ordered GeSe0.25S0.75 [P-1], lithium interstitial defect (Li(i)), ordered alloy, under the most favorable growth conditions for the defect, Δμ_Li = -2.18 eV relative to the elemental phase
functional: r²SCAN+rVV10 with HSE06 band edges
remark: a lower state may be missing; not checked against measurements
defect formation energy of the +1 charge state for EF at the valence band edge: 0.57 eV
formation energy for EF in the middle of the band gap: 1.38 eV

MgZnSe2 [P-4m2], As on Se's site, an ordered alloy, with the pure elements as reservoirs
functional: HSE06
remark: not checked against measurements
defect formation energy of the -1 charge state for EF at the valence band edge: 3.93 eV

LiNbO3-type LiO3Ta, cerium dopant on a lithium site (Ce(Li)), optimal growth conditions for doping, Ce at -3.32 eV and Li at -1.49 eV on a chemical-potential scale where the pure elements are 0
functional: r²SCAN with HSE06 band edges
remark: not checked against measurements
defect formation energy of the +3 charge state for EF at the valence band edge: -10.27 eV
defect formation energy of the +2 charge state for EF at the valence band edge: -7.15 eV
defect formation energy of the +1 charge state for EF at the valence band edge: -2.10 eV
formation energy for EF in the middle of the band gap: -2.11 eV

rhombohedral BaO3Ti, vanadium dopant on a titanium site, optimal growth conditions for doping, V at -0.26 eV and Ti at -2.14 eV on a chemical-potential scale where the pure elements are 0
functional: r²SCAN with HSE06 band edges
remark: not checked against measurements
defect formation energy of the +1 charge state for EF at the valence band edge: -2.17 eV
defect formation energy of the 0 charge state for EF at the valence band edge: 0.35 eV
defect formation energy of the -1 charge state for EF at the valence band edge: 3.14 eV
defect formation energy of the -2 charge state for EF at the valence band edge: 6.24 eV
formation energy for EF in the middle of the band gap: -0.19 eV

ordered Ga0.25Al0.75P [P-43m], rhenium dopant on an aluminum site (Re(Al)), alloy with ordered site occupancies, growth conditions best suited to forming the defect, μ_Re − μ_Re(elemental) = -0.13 eV, μ_Al − μ_Al(elemental) = -0.83 eV
functional: r²SCAN with HSE06 band edges
remark: not checked against measurements
defect formation energy of the +3 charge state for EF at the valence band edge: 2.00 eV
defect formation energy of the +2 charge state for EF at the valence band edge: 1.33 eV
defect formation energy of the +1 charge state for EF at the valence band edge: 1.67 eV
defect formation energy of the 0 charge state for EF at the valence band edge: 2.61 eV
defect formation energy of the -1 charge state for EF at the valence band edge: 4.76 eV
defect formation energy of the -2 charge state for EF at the valence band edge: 7.52 eV

2H-MoSe2, silver interstitial defect (Ag(i)), at the chemical-potential limit giving the lowest formation energy, Δμ(Ag) = 0 eV (elemental reference)
functional: r²SCAN+rVV10 with HSE06 band edges
remark: a lower state may be missing; not checked against measurements
defect formation energy of the +1 charge state for EF at the valence band edge: 1.13 eV
defect formation energy of the 0 charge state for EF at the valence band edge: 2.45 eV
formation energy for EF in the middle of the band gap: 1.83 eV

ordered Mg0.25Zn0.75Se [P-43m], sulfur dopant on a selenium site (S(Se)), alloy with ordered site occupancies, growth conditions best suited to forming the defect, μ_S − μ_S(elemental) = -0.44 eV, μ_Se − μ_Se(elemental) = -0.04 eV
functional: r²SCAN with HSE06 band edges
remark: not checked against measurements
defect formation energy of the +2 charge state for EF at the valence band edge: 1.15 eV
defect formation energy of the 0 charge state for EF at the valence band edge: 0.17 eV
formation energy for EF in the middle of the band gap: 0.17 eV

ordered Ga0.5Al0.5Sb [P-4m2], germanium dopant on an aluminum site (Ge(Al)), alloy with ordered site occupancies, growth conditions best suited to forming the defect, μ_Ge − μ_Ge(elemental) = 0 eV, μ_Al − μ_Al(elemental) = -0.48 eV
functional: r²SCAN+rVV10 with HSE06 band edges
remark: not checked against measurements
defect formation energy of the +1 charge state for EF at the valence band edge: -0.06 eV
defect formation energy of the -1 charge state for EF at the valence band edge: 2.41 eV
formation energy for EF in the middle of the band gap: 0.48 eV

ordered In0.25Al0.75P [P-43m], hafnium dopant on an aluminum site (Hf(Al)), alloy with ordered site occupancies, growth conditions best suited to forming the defect, μ_Hf − μ_Hf(elemental) = -2.12 eV, μ_Al − μ_Al(elemental) = -0.74 eV
functional: r²SCAN with HSE06 band edges + a polaron self-interaction correction
remark: not checked against measurements
defect formation energy of the 0 charge state for EF at the valence band edge: 2.51 eV

ordered ZnSe0.25S0.75 [P-43m], copper interstitial defect (Cu(i)), ordered alloy, under the most favorable growth conditions for the defect, Δμ_Cu = 0 eV relative to the elemental phase
functional: r²SCAN with HSE06 band edges
remark: a lower state may be missing; not checked against measurements
defect formation energy of the +1 charge state for EF at the valence band edge: -0.09 eV
defect formation energy of the -1 charge state for EF at the valence band edge: 5.87 eV
formation energy for EF in the middle of the band gap: 1.42 eV

Ga3AlP4 [P-43m], Co on Al's site, an ordered alloy, in the growth that favours it most, with chemical potentials relative to the elements of -0.38 eV for Co and -0.83 eV for Al
functional: r²SCAN with HSE06 band edges
remark: not checked against measurements
defect formation energy of the +2 charge state for EF at the valence band edge: 1.57 eV
defect formation energy of the +1 charge state for EF at the valence band edge: 1.43 eV
defect formation energy of the 0 charge state for EF at the valence band edge: 1.71 eV
defect formation energy of the -1 charge state for EF at the valence band edge: 2.33 eV
defect formation energy of the -2 charge state for EF at the valence band edge: 4.47 eV
formation energy for EF in the middle of the band gap: 1.19 eV

c-BN, cerium dopant on a boron site (Ce(B)), optimal growth conditions for doping, Ce at -2.07 eV and B at -1.16 eV on a chemical-potential scale where the pure elements are 0
functional: r²SCAN with HSE06 band edges
remark: not converged with the cell's size; an unsure finite-size correction; not checked against measurements
defect formation energy of the +2 charge state for EF at the valence band edge: 10.27 eV

Bi3SbTe6 [R-3m], phosphorus interstitial defect (P(i)), ordered alloy, under the most favorable growth conditions for the defect, Δμ_P = 0 eV relative to the elemental phase
functional: r²SCAN+rVV10 with HSE06 band edges
remark: a lower state may be missing; the defect may not keep this charge in a larger cell; not checked against measurements
defect formation energy of the +4 charge state for EF at the valence band edge: 1.40 eV

cubic AsB, niobium dopant on a boron site (Nb(B)), optimal growth conditions for doping, Nb at -1.86 eV and B at -0.24 eV on a chemical-potential scale where the pure elements are 0
functional: r²SCAN with HSE06 band edges
remark: not checked against measurements
defect formation energy of the +2 charge state for EF at the valence band edge: 5.48 eV
defect formation energy of the +1 charge state for EF at the valence band edge: 5.55 eV
defect formation energy of the 0 charge state for EF at the valence band edge: 6.26 eV
defect formation energy of the -1 charge state for EF at the valence band edge: 7.48 eV
defect formation energy of the -2 charge state for EF at the valence band edge: 9.27 eV
formation energy for EF in the middle of the band gap: 6.26 eV

YAG (Al5O12Y3) [Ia-3d], palladium interstitial defect (Pd(i)), at the chemical-potential limit giving the lowest formation energy, Δμ(Pd) = 0 eV (elemental reference)
functional: r²SCAN with HSE06 band edges
remark: a lower state may be missing; an unsure finite-size correction; not checked against measurements
defect formation energy of the +4 charge state for EF at the valence band edge: -1.50 eV
defect formation energy of the +3 charge state for EF at the valence band edge: -0.77 eV

cubic SZn, tantalum interstitial defect (Ta(i)), at the chemical-potential limit giving the lowest formation energy, Δμ(Ta) = -0.25 eV (elemental reference)
functional: r²SCAN with HSE06 band edges
remark: a lower state may be missing; not checked against measurements
defect formation energy of the +2 charge state for EF at the valence band edge: 1.05 eV
defect formation energy of the +1 charge state for EF at the valence band edge: 3.27 eV
defect formation energy of the 0 charge state for EF at the valence band edge: 6.29 eV
defect formation energy of the -1 charge state for EF at the valence band edge: 9.21 eV
formation energy for EF in the middle of the band gap: 4.43 eV